GFN1-xTB (tight binding) predicts that Al2PAs (Pm) has an incompressibility of 69 GPa.
MACE-MPA-0 (machine-learned potential) predicts that ScIn3Cd2O8 (R-3m, #166) has an incompressibility of 128 GPa.
Experimentally, Ge (P43212) has a bulk modulus of 76 GPa (Ge-III, st12, pressure derivative fixed at 5, compression). MACE-MPA-0 (machine-learned potential) predicts that germanium-III has an incompressibility of 64 GPa.
PET-OMat-S (machine-learned potential) gives Hg6TaMg (P-6m2, #187) an incompressibility of 65 GPa.
PBE predicts that Ga2AlPAs2 (Imm2) has an incompressibility of 68 GPa.
PBEsol predicts that Al3SbAs2 (P3m1, #156) has an incompressibility of 64 GPa.
rev-vdW-DF2 predicts that PbSiC2 (P-6m2, #187) has an incompressibility of 65 GPa.
PET-OMat-S (machine-learned potential) gives Sc7GaN8 (R-3m) an incompressibility of 197 GPa.
SevenNet-l3i5 (machine-learned potential) predicts that Mo3Ag (Cmmm, #65) has an incompressibility of 195 GPa.
PBEsol predicts that ordered HgS0.5Se0.5 (P-4m2, #115) has an incompressibility of 55 GPa.
MACE-MPA-0 (machine-learned potential) gives NbZrF6 (Fm-3m, #225) an incompressibility of 77 GPa.
PBE gives YHF (F-43m) (on the lattice of ScHF) an incompressibility of 188 GPa.
MACE-MPA-0 (machine-learned potential) gives VTa2N3 (P-6, #174) an incompressibility of 244 GPa.
PET-OMat-S+D3(BJ) (machine-learned potential) predicts that ordered Ge1.5Si1.5N4 (C2, #5) has an incompressibility of 224 GPa.
PET-OMat-S (machine-learned potential) predicts that Ga4Fe (Im-3m, #229) has an incompressibility of 88 GPa.
MACE-MPA-0 (machine-learned potential) predicts that PdCo2Fe2 (R3m, #160) has an incompressibility of 170 GPa.